FeRuSi2 in P4/mmm by LDA -> atomic volume 11.2 A^3/atom